DFT results

compound  symmetry  case  theory  remark  magnetization M [Bohr magnetons per atom]  lab value
Ni<sub>4</sub>O<sub>5</sub>Zn  Immm  -1.5% biaxial strain in the (001) plane  DFT (PBE)  doubtful  0.71  -
MnRb<sub>2</sub>Te<sub>2</sub>  Ibam  -1.5% biaxial strain in the (001) plane  DFT (PBE)  -  1.00  -
La2FeAlO6  R-3  +0.5% biaxial strain in the (0001) plane  DFT (PBEsol)  doubtful  0.10  -
B<sub>2</sub>MnP<sub>2</sub>Rh  Pm  -  DFT (PBEsol)  -  0.32  -
IrNi  R-3m  on the lattice of NiCu  DFT (PBE)  -  0.00  -
L10 FePd  P4/mmm  -  WC  -  1.64  FePd (disordered fcc, Fm-3m): saturation moment per atom = 1.5 μB (298 K, atomically disordered)
Ca<sub>3</sub>Co<sub>3</sub>Cu<sub>5</sub>Sn<sub>4</sub>  Cc  -  DFT (PBE)  -  0.00  -
cubic spinel CuO<sub>4</sub>Rh<sub>2</sub>  -  -0.75% uniaxial strain along [110]  AM05  -  0.07  -
Bi<sub>2</sub>MnSr  I-4m2  +2.25% uniaxial strain along [110], other dimensions held  DFT (PBE)  -  0.00  -
CuMn<sub>6</sub>N<sub>2</sub>Zn  P4/mmm  -  DFT (PBEsol)  -  0.74  -
Mn<sub>3</sub>Rh<sub>3</sub>Sn<sub>2</sub>  P4mm  -  LAK  -  1.56  -
ordered Ba<sub>0.5</sub>Ca<sub>0.5</sub>MnO<sub>3</sub>  P-6m2  -  DFT-LDA  -  0.57  -